{"formula": "Al3PAs2", "sg": "Cmc21", "xc": "GFN1-xTB (tight binding)", "θ_D from elastic constants [K]": 366.7}
{"formula": "cubic Co", "sg": "Fm-3m, cubic", "xc": "DFT-LDA", "θ_D from elastic constants [K]": 558.2, "experiment": "Debye temperature = 410 K (cubic)"}
{"formula": "tetragonal HfTiN2", "sg": "P4/mmm, tetragonal", "xc": "DFT (PBEsol)", "θ_D from elastic constants [K]": 644.5}
{"formula": "RuAsP", "sg": "Pmn21", "xc": "DFT (PBE)", "θ_D from elastic constants [K]": 533.2}
{"formula": "cubic Ru2CoSn", "sg": "Fm-3m, cubic", "xc": "rev-vdW-DF2", "θ_D from elastic constants [K]": 345.2}
{"formula": "InGa2P3", "sg": "P3m1", "xc": "DFT (PBEsol)", "θ_D from elastic constants [K]": 372.7}
{"formula": "tetragonal CaLa2Se4", "sg": "I-42d, tetragonal", "xc": "DFT (PBEsol)", "θ_D from elastic constants [K]": 274.4}
{"formula": "trigonal Al2PAs", "sg": "P3m1, trigonal", "xc": "DFT (PBEsol)", "θ_D from elastic constants [K]": 443.1}
{"formula": "orthorhombic Sr2AlMnO5F", "sg": "Pmmm, orthorhombic", "xc": "DFT (PBEsol)", "remark": "not the ground state", "θ_D from elastic constants [K]": 680.2}
{"formula": "monoclinic In2GaAlSb4", "sg": "Cm, monoclinic", "xc": "SevenNet-0 (machine-learned potential)", "θ_D from elastic constants [K]": 167.8}
{"formula": "open-framework Si (Si24)", "sg": "Cmcm, orthorhombic", "xc": "Stillinger-Weber (force field)", "θ_D from elastic constants [K]": 487.6, "experiment": "Si (3-layer polytype, Fd-3m): Debye temperature = 625 K (calorimetric, fitted where Cm = half of 3R)"}
{"formula": "monoclinic Sn2GeSi5", "sg": "Cm, monoclinic", "xc": "GFN1-xTB (tight binding)", "θ_D from elastic constants [K]": 323.7}
{"formula": "monoclinic In4P3As", "sg": "Cm, monoclinic", "xc": "GFN1-xTB (tight binding)", "θ_D from elastic constants [K]": 239.7}
{"formula": "tetragonal Cd2TeS", "sg": "P4/mmm, tetragonal", "xc": "DFT (PBE)", "θ_D from elastic constants [K]": 232.0}
{"formula": "hexagonal Y2O3", "sg": "P-3m1, trigonal", "xc": "MACE-MPA-0 (machine-learned potential)", "θ_D from elastic constants [K]": 410.2, "experiment": "Y2O3 (cubic, Ia-3): Debye temperature = 487.1 K (polycrystal, 298 K, from elastic constants, resonance)"}
{"formula": "Mg3Sn", "sg": "Pm-3m", "xc": "DFT (PBE)", "θ_D from elastic constants [K]": 300.5}
{"formula": "NaAuHg", "sg": "P-6m2", "xc": "DFT (PBE)", "θ_D from elastic constants [K]": 114.1}
{"formula": "trigonal Ge5Si7", "sg": "P3m1, trigonal", "xc": "DFT (PBE)", "θ_D from elastic constants [K]": 460.5}
{"formula": "CsPbCl2Br perovskite", "sg": "P4/mmm, tetragonal", "xc": "DFT (PBEsol)", "θ_D from elastic constants [K]": 147.6}
{"formula": "wurtzite AlP", "xc": "r2SCAN meta-GGA", "θ_D from elastic constants [K]": 559.5, "experiment": "AlP (F-43m): Debye temperature = 687 K (300 K)"}
{"formula": "orthorhombic TaNbN2", "sg": "Pmm2, orthorhombic", "xc": "DFT (PBE)", "θ_D from elastic constants [K]": 659.8}
{"formula": "marcasite-type RuP2", "xc": "DFT (PBEsol)", "θ_D from elastic constants [K]": 655.9}
{"formula": "orthorhombic Ga2AlSb3", "sg": "C222_1, orthorhombic", "xc": "PET-OMAD-S+D3(BJ) (machine-learned potential)", "θ_D from elastic constants [K]": 248.2}
{"formula": "hexagonal MgAl", "sg": "P-6m2, hexagonal", "xc": "MEAM (force field)", "θ_D from elastic constants [K]": 403.5}
{"formula": "monoclinic Al4As3Sb", "sg": "Cm, monoclinic", "xc": "SevenNet-0+D3(BJ) (machine-learned potential)", "θ_D from elastic constants [K]": 304.1}
{"formula": "orthorhombic Ga7N2P3As2", "sg": "Imm2, orthorhombic", "xc": "GFN1-xTB (tight binding)", "θ_D from elastic constants [K]": 348.1}
{"formula": "monoclinic Ga3AlSbAs3", "sg": "Cm, monoclinic", "xc": "GFN1-xTB (tight binding)", "θ_D from elastic constants [K]": 264.9}
{"formula": "trigonal Cd6S5Se", "sg": "P3m1, trigonal", "xc": "DFT (PBEsol)", "θ_D from elastic constants [K]": 210.0}
{"formula": "6H-SiC", "sg": "P63mc", "xc": "DFT (PBEsol)", "θ_D from elastic constants [K]": 1145, "experiment": "Debye temperature = 1200 K (6H, 300 K)"}
{"formula": "orthorhombic BaPbHf2O6", "sg": "Pmm2, orthorhombic", "xc": "DFT (PBEsol)", "θ_D from elastic constants [K]": 413.4}
{"formula": "PtSi", "sg": "Pmmn", "case": "on the lattice of NiSi", "xc": "r2SCAN meta-GGA", "θ_D from elastic constants [K]": 468.1}
{"formula": "tetragonal ZrHfN2", "sg": "P4/mmm, tetragonal", "xc": "DFT (PBEsol)", "θ_D from elastic constants [K]": 578.4}